crystal  symmetry  system  method  remark  result
RbGeF2Cl  P21/m  (010) surface, 18.0 Å film  DFT (PBEsol)  -  IP 5.7 eV
CaNi2O5  Cmcm  nickel-site copper, 25% Cu  PBEsol+SOC  not the ground state  DOS within ~0.4 eV of E_F 0.505 states/eV per atom; largest local magnetic moment (spin contribution) 0.902 Bohr magnetons; largest orbital moment magnitude on any atom 0.080 Bohr magnetons
orthorhombic LaTaO4  -  lanthanum-site niobium, 1 in 4  PBEsol+DMFT  -  largest paramagnetic-state d-shell local moment at long times 1.658 Bohr magnetons; largest instantaneous d-shell moment m_inst 2.017 Bohr magnetons
AgBS2  C2/c  -  hybrid DFT (HSE06)  doubtful: it relaxed to a cell whose proportions differ from the given one's by over 8%  formation energy from the elements -0.4 eV/atom
CsRb2OsO4  I-4m2  Ir substituting for Os, 1 in 4  BEEF-vdW  doubtful: it includes the strain energy of another functional's geometry  energy of substitution 0.8 eV
Ag2Cu7  C2/m  -  WC  -  DOS within ~0.4 eV of E_F 0.291 states/eV per atom
La2Rh2Ga  Cmce  -  SG4  -  DOS within ~0.2 eV of E_F 0.838 states/eV per atom
Pd4Ga3Ge  R3  gallium-site lithium, 1 in 12  PET-OMat-S (machine-learned potential)  -  energy of substitution -0.3 eV
Mn2Ga5  P4/mbm  (100) facet, 13.0 Å film  HISS  doubtful  WF 4.1 eV
GaAl2N2As  P3m1  -  DFT (r2SCAN)  -  a 3.377 Å; lattice constant c 16.91 Å
Mg2BrI3  Pm  -  r2SCAN+rVV10  -  hole effective mass (harmonic mean over directions) 0.708 m0
6H-PbI2  -  ultrathin sheet, 1 layer  r2SCAN+D3(BJ)  -  cleavage energy 0.2 J/m2
Nb3Ga2C  P4_132  (001) facet, 3.5 Å film  r2SCAN+D3(BJ)  -  WF 3.8 eV
ScPtNiSn  F-43m  scandium-site zirconium, 1 in 8  DFT (PBEsol)  -  DOS within ~0.4 eV of E_F 0.592 states/eV per atom
MnFeAl2  Fm-3m  neutral vacancy on the aluminum sublattice, 32-atom cell, from the pure elements  DFT (r2SCAN)  doubtful: the cell may not be fully relaxed  formation energy 0.6 eV
CdZn3S4  R3m  (11-20) surface, 3.9 Å film  HISS  doubtful: it includes the strain energy of another functional's geometry  specific surface energy 0.4 J/m2
Cu2SiTe3  Cm  neutral copper-on-silicon antisite, 30-atom cell  AM05  -  DOS within ~0.4 eV of E_F 0.338 states/eV per atom
La2RhGa  P21/m  (010) surface, 7.8 Å film  SG4  -  DOS within ~0.2 eV of E_F 0.971 states/eV per atom
Ga3Al4As2Sb5  P1  In substituting for Al (site 3 of 4), 1 in 8  PET-MAD-S 1.6 (machine-learned potential)  -  energy of substitution 0.3 eV
Co2FeAl  I4/mmm  -  DFT (r2SCAN)  -  a 4.000 Å; lattice constant c 5.661 Å; mass per unit volume 7.357 g/cm³; average nearest-neighbor distance ⟨d_NN⟩ 2.450 Å; average distance d_avg from Al to the 8 nearest atoms 2.450 Å
Hg2ZnTe3  P3m1  mercury-site antimony (site 1 of 2), 1 in 8  hybrid DFT (HSE06)  -  calculated widest gap in the density of states around E_F 0.502 eV; calculated energy separation between the highest filled and lowest empty states 0.000 eV
HfTi3Ru2  Amm2  -  MS0  doubtful: it includes the strain energy of another functional's geometry  mixing enthalpy with respect to I4/mmm Hf2Ru and I4/mmm Ti2Ru 15.80 meV/atom
LaTa2Ru3  P4/mmm  (110) facet, 8.9 Å film  hybrid DFT (HSE06)  -  WF 3.8 eV
Ta5Mo  P-3m1  W substituting for Mo, 1 in 6  BEEF-vdW  -  DOS within ~0.4 eV of E_F 1.126 states/eV per atom